Calculated properties

We ran PBEsol on HSE06 geometries on Ca on Hf's site next to S on O's site in monoclinic HfO2 [P21/c] (charge +1, spin 1/2, on the O site with 3 Hf at a mean 2.08 Å, about C1 symmetry, nucleus: O with 1 S at 1.64 Å, 2 Hf at 2.19 to 2.26 Å and 1 Ca at 2.38 Å, 1.64 Å from the atom with the most spin) (remark: this charge is never the stable one) and found that its isotropic part of the ¹⁷O hyperfine tensor is -16.2 MHz, its anisotropic part b of the ¹⁷O hyperfine interaction (A∥ = a_iso + 2b) is -23.8 MHz, its nuclear quadrupole coupling constant of ¹⁷O is -7.38 MHz and its net spin within the atom's Voronoi cell is 0.143 electrons. When substitutional N on the O site adjacent to substitutional N on the O site (N_O–N_O) in theta-Al₂O₃ (charge -1, spin 1/2, on the O site with 3 Al at a mean 1.79 Å and the O site with 3 Al at a mean 1.79 Å, about C2h symmetry, nucleus: O with 3 Al at 1.75 to 1.87 Å, 3.04 Å from the atom with the most spin, mean of 2 alike) is calculated with DD-PBE0 on HSE06 geometries (remark: this charge is never the stable one), the isotropic part of the ¹⁷O hyperfine tensor is -2.55 MHz, the anisotropic part b of the ¹⁷O hyperfine interaction (A∥ = a_iso + 2b) is -1.53 MHz, the nuclear quadrupole coupling constant of ¹⁷O is 4.00 MHz and the net spin within the atom's Voronoi cell is 0.010 electrons.